GGA-PBEsol predicts that the Ta-Ti-W compound TaTiW8 [#2] has a lowest zone-center optical phonon frequency (negative if imaginary) of 131.0 cm^-1.
r²SCAN gives Li3SbS3Te [R3m] a lowest zone-center optical phonon frequency (negative if imaginary) of 58.71 cm^-1, an ε∞ (isotropic average) of 3.374, an isotropically averaged refractive index n(λ → ∞) of 1.837 and a birefringence (ne − no) of 0.118.
PET-OMat-S (machine-learned potential) gives the Y-Pd-Cd compound Y3PdCd2 [#123] a lowest zone-center optical phonon frequency (negative if imaginary) of 58.90 cm^-1.
r²SCAN predicts that Li2Al2SSe3 [#5] has a lowest zone-center optical phonon frequency (negative if imaginary) of 87.63 cm^-1.
HSE predicts that ruthenium germanide (Ru3Ge2) [#164] has a lowest zone-center optical phonon frequency (negative if imaginary) of -44.36 cm^-1.
optB88-vdW gives Bi2AsN [#123] a lowest zone-center optical phonon frequency (negative if imaginary) of -256.4 cm^-1.
r²SCAN gives sodium iridium fluoride (NaIrF6) [#148] (+3% uniaxial strain along [1-100]) (remark: doubtful: the cells may be in different spin or electronic states, so their differences needn't come from the stated change) a lowest zone-center optical phonon frequency (negative if imaginary) of 78.17 cm^-1.
PET-MAD-S 1.6 (machine-learned potential) predicts that calcium tungsten selenide (CaWSe4) [#88] has a lowest zone-center optical phonon frequency (negative if imaginary) of 41.84 cm^-1.
rVV10 gives ZrSe3 [P21/m] (+1.5% biaxial strain in the (001) plane) a lowest zone-center optical phonon frequency (negative if imaginary) of 43.33 cm^-1.
r²SCAN gives SrO3 [Aea2] (at 5 GPa) a lowest zone-center optical phonon frequency (negative if imaginary) of 61.90 cm^-1, an ε∞ (isotropic average) of 2.952 and an isotropically averaged refractive index n(λ → ∞) of 1.718.
GFN1-xTB (tight binding) predicts that Ni3Si [Pm-3m] has a lowest zone-center optical phonon frequency (negative if imaginary) of -41.39 cm^-1.
r²SCAN gives tetragonal perovskite PbTiO3 (+3% shear strain between [110] and [001]) a lowest zone-center optical phonon frequency (negative if imaginary) of 99.48 cm^-1.
DFT-LDA predicts that CdAg2SnTe4 [I-42m] has a lowest zone-center optical phonon frequency (negative if imaginary) of 29.68 cm^-1.
DFT-LDA predicts that the W-Mo-Ta compound WMo2Ta [#123] has a lowest zone-center optical phonon frequency (negative if imaginary) of 115.9 cm^-1.
r²SCAN predicts that TiGe2 [I4/mmm] has a lowest zone-center optical phonon frequency (negative if imaginary) of 125.5 cm^-1.
DFT-LDA gives Zr2N2Se [P63/mmc] (at 8 GPa) a lowest zone-center optical phonon frequency (negative if imaginary) of 86.72 cm^-1.
r²SCAN+D3(BJ) gives copper tin sulfide (CuSnS3) [#148] (-1.5% uniaxial strain along [0001]) a lowest zone-center optical phonon frequency (negative if imaginary) of 66.32 cm^-1.
r²SCAN gives AgAlGeO4 [#82] a lowest zone-center optical phonon frequency (negative if imaginary) of 71.82 cm^-1, an ε∞ (isotropic average) of 3.044, an isotropically averaged refractive index n(λ → ∞) of 1.745 and a birefringence (ne − no) of -0.001.
HSE predicts that the Sr-Mg-Bi compound SrMg2Bi2 [#139] (+1% biaxial strain in the (001) plane) has a lowest zone-center optical phonon frequency (negative if imaginary) of 45.38 cm^-1.
GGA-PBEsol gives the Y-Zr-Sn compound YZrSn [#129] (on the lattice of YZrBi) a lowest zone-center optical phonon frequency (negative if imaginary) of 77.47 cm^-1.
GGA-PBEsol gives the Mg-Zn-Cu compound Mg2ZnCu3 [#166] a lowest zone-center optical phonon frequency (negative if imaginary) of 107.0 cm^-1, a phonon-limited basal-plane resistivity at 300 K of 5.201 μΩ-cm, a phonon-induced electrical resistivity in the c direction at 300 K of 4.001 μΩ-cm, an electron-phonon coupling constant λ of 0.241 and an electron mean free path at 300 K of 19.71 nm.
GGA-PBEsol gives the Ta-Nb-Al compound Ta2NbAl9 [#69] a lowest zone-center optical phonon frequency (negative if imaginary) of 107.3 cm^-1.
r²SCAN gives B20 CoGe [#198] a lowest zone-center optical phonon frequency (negative if imaginary) of 143.5 cm^-1.
GGA-PBEsol gives cadmium tin telluride (Cd4SnTe5) [#166] (on the lattice of Pb4SnTe5) a lowest zone-center optical phonon frequency (negative if imaginary) of -47.41 cm^-1.
GGA-PBEsol predicts that scheelite-type ZrSiO4 has a lowest zone-center optical phonon frequency (negative if imaginary) of 197.5 cm^-1, an ε∞ (isotropic average) of 4.591, an isotropically averaged refractive index n(λ → ∞) of 2.143 and a birefringence (ne − no) of -0.012. Experiment gives ZrSiO4 (phase not stated) an electronic permittivity of 3.8 (from refractive index squared). Experiment gives ZrSiO4 (zircon, I41/amd) a refractive index of 1.95 (at 589 nm) and a size of the birefringence of 0.062 (single crystal).
GGA-PBEsol gives yttrium indium nitride (YInN2) [#122] a lowest zone-center optical phonon frequency (negative if imaginary) of 125.8 cm^-1, an ε∞ (isotropic average) of 6.883 and an isotropically averaged refractive index n(λ → ∞) of 2.623.
HSE gives Na2TiTeO6 [R3] (-0.8% biaxial strain in the (0001) plane) a lowest zone-center optical phonon frequency (negative if imaginary) of 160.2 cm^-1.
HSE gives ZrCo2P2 [P-3m1] a lowest zone-center optical phonon frequency (negative if imaginary) of 182.1 cm^-1.
PET-OMat-S (machine-learned potential) gives indium gallium aluminum nitride (InGa4Al3N8) [#160] a lowest zone-center optical phonon frequency (negative if imaginary) of 56.61 cm^-1, a κl,avg (300 K) of 70.32 W/m-K, a lattice contribution to the thermal conductivity normal to the c axis at 300 K of 90.64 W/m-K, a c-axis lattice thermal conductivity at 300 K of 29.68 W/m-K and an average κL at 300 K (isotopically pure) of 76.89 W/m-K.
GGA-PBEsol predicts that silver tin antimonide (AgSnSb) [#216] (+2.25% uniaxial strain along [001], other dimensions held) has a lowest zone-center optical phonon frequency (negative if imaginary) of 56.53 cm^-1.
PET-OMat-S (machine-learned potential) gives Zn4SSe2Te [#115] a lowest zone-center optical phonon frequency (negative if imaginary) of 49.52 cm^-1.
SOGGA11 gives LiBSe2 [#122] a lowest zone-center optical phonon frequency (negative if imaginary) of 77.45 cm^-1, an ε∞ (isotropic average) of 6.845, an isotropically averaged refractive index n(λ → ∞) of 2.616 and a birefringence (ne − no) of 0.025.